bare monoclinic-phase ZrO2 (-111) substrate, surface Zr atom (bonded to 6 O, and to Cl of the adsorbate; 1.3 Å below the adsorbate-free surface's top heavy atom; one of 2 alike) beside intact adsorbed BCl3, coverage = 0.75/nm2; r2SCAN on r2SCAN+rVV10 geometries; ground-state Bader charge of Zr 2.63 e; q_Bader(Zr) with the core hole (hole charge included) 2.66 e; initial-state ΔBE(Zr 3d5/2) range across like atoms (max − min) 0.06 eV